Calculated properties

Compound & Space group & Method & Enthalpy of formation [eV per atom] \\
\hline
SnGeMoO6 & P4_2nm, #102 & r2SCAN meta-GGA & -1.8 \\
Cs2Dy2HfS6 & C2/m, #12 & r2SCAN+rVV10 & -2.1 \\
BaSr2Np3N8 & R3m, #160 & r2SCAN meta-GGA & -1.2 \\
SrNiS2 & P4/nmm & r2SCAN meta-GGA & -1.4 \\
C10H8N2O8 & P21/c & r2SCAN+rVV10 & -0.5 \\
Ba2AgZn & P4/mmm, #123 & r2SCAN meta-GGA & -0.2 \\
K2AcScTe4 & P2/m, #10 & r2SCAN+rVV10 & -1.6 \\
Rb4Ce3S8 & R-3m, #166 & r2SCAN+rVV10 & -1.8 \\
Rb2CaHgBr6 & P2_1/c, #14 & r2SCAN+rVV10 & -1.7 \\
TiNb6Mo2 & C2/m, #12 & r2SCAN meta-GGA & -0.1 \\
BaZnSi & C2/m & r2SCAN meta-GGA & -0.4 \\
Cr2P4O13 & P2_1/c, #14 & r2SCAN+U & -2.4 \\
Ba2Ag4InSn3 & P-4m2, #115 & r2SCAN meta-GGA & -0.4 \\
Ag3SeO3F3 & R3, #146 & r2SCAN meta-GGA & -0.9 \\
FeNb4C2S4 & P2/m, #10 & r2SCAN meta-GGA & -0.9 \\
MgMn2S4 & Imma, #74 & r2SCAN meta-GGA & -1.1 \\
Rb2CeCl8 & C2/m & r2SCAN+rVV10 & -1.9 \\
Fr2AuSbCl6 & Fm-3m, #225 & r2SCAN+rVV10 & -1.4 \\
Tl2PbFeBr6 & P-1 & r2SCAN+U+rVV10 & -0.9 \\
Cs2TlAs & Amm2, #38 & r2SCAN+rVV10 & -0.4 \\
La3MgAl & Cmcm, #63 & r2SCAN meta-GGA & -0.2 \\
Rb2FeO4 & Pnma, #62 & r2SCAN+U & -1.4 \\
Rb6VCl8 & Fm-3m, #225 & r2SCAN+U+rVV10 & -2.1 \\
V3C2 & Cmcm, #63 & r2SCAN meta-GGA & -0.6 \\